{"compound": "PaHBrCl", "space_group": "R3m", "method": "r²SCAN+rVV10", "states at Fermi level with spin-orbit coupling [per eV per atom]": 0.04}
{"compound": "La3AlSe6", "space_group": "Cmc21", "method": "r²SCAN+rVV10", "electrons per atom (filled shells, La 5d)": 1.7, "electrons per atom (filled shells, La 4f)": 0.2, "band centre from the valence band top (filled shells, La 4f) [eV]": -1.09, "electrons per atom (filled shells, Al 3p)": 1.7, "electrons per atom (filled shells, Se 4p)": 4.7, "band centre from the valence band top (filled shells, Se 4p) [eV]": -1.76}
{"compound": "Rb3GeF7", "space_group": "P4/mbm", "method": "r²SCAN", "nearest neighbours (Ge–F) [Å]": 1.80, "nearest neighbours (Rb–F) [Å]": 2.78}
{"compound": "Y3Pt7Cu2", "space_group": "R-3m", "method": "r²SCAN", "remark": "metallic, and in good metals electrons carry most of the heat", "bulk over shear modulus": 3.07, "longitudinal sound speed [km/s]": 4.28, "transverse sound speed [km/s]": 2.04, "mean sound speed [km/s]": 2.30, "Debye temperature [K]": 262, "minimum lattice thermal conductivity [W/(m K)]": 0.69}
{"compound": "BaZn3Sn3", "space_group": "R-3m", "method": "r²SCAN", "computed band gap [eV]": 0.00}
{"compound": "TaV5Ru6", "space_group": "Cmmm", "method": "r²SCAN", "net spin moment (with spin-orbit coupling) [μB per formula unit]": 4.63}
{"compound": "Sc3Ru2", "space_group": "I4/mmm", "method": "r²SCAN", "interband ε2 (3 eV)": 12, "interband ε2 (5 eV)": 12}
{"compound": "C11H11ClN5O7Re", "space_group": "P-1", "method": "r²SCAN+rVV10", "quadrupole coupling size (Cl) [MHz]": 0.791, "highest NQR line (Cl) [MHz]": 0.452}
{"compound": "C9H9ClO3", "space_group": "P21", "method": "r²SCAN+rVV10", "distance to the next valence band [eV]": 0.42}
{"compound": "Sr4NiRuO8", "space_group": "Cmmm", "method": "r²SCAN+U", "nearest neighbours (Ru–O) [Å]": 1.92, "nearest neighbours (Ni–O) [Å]": 1.94, "nearest neighbours (Sr–O) [Å]": 2.45}
{"compound": "W4Cr", "space_group": "I4/m", "method": "r²SCAN", "mean Bader charge (W) [e]": -0.09, "mean Bader charge (Cr) [e]": 0.34}
{"compound": "MgAu3Sn", "space_group": "Pmmn", "method": "r²SCAN", "field gradient Vzz (Mg) [×10²¹ V/m²]": 0.22, "field gradient's asymmetry (Mg)": 0.49, "quadrupole coupling size (Mg) [MHz]": 1.05, "highest NQR line (Mg) [MHz]": 0.301, "field gradient Vzz (Sn) [×10²¹ V/m²]": -6.82, "field gradient's asymmetry (Sn)": 0.26}
{"compound": "MgRh4Zn2Ge", "space_group": "P4/mmm", "method": "r²SCAN", "shear modulus [GPa]": 90.2, "Young's modulus [GPa]": 232, "Poisson ratio": 0.29, "density [g/cm³]": 9.75, "hydrostatic bulk modulus [GPa]": 183, "universal anisotropy index": 0.09}
{"compound": "Sc5ZrIr4", "space_group": "P4/mmm", "method": "r²SCAN", "energy of formation [eV/atom]": -0.89}
{"compound": "CaSb2F12", "space_group": "P-1", "method": "r²SCAN+rVV10", "gap slope with pressure [meV/GPa]": -2.0, "computed gap slope with log volume [eV]": 0.04, "computed least direct gap slope with log volume [eV]": 0.08, "hydrostatic bulk modulus [GPa]": 18.9}
{"compound": "RaCeCuS3", "space_group": "Cmcm", "method": "r²SCAN+rVV10 shifted to the HSE06 gap", "refractive index at 589 nm (along a)": 2.35, "refractive index at 589 nm (along b)": 2.26, "refractive index at 589 nm (along c)": 2.36}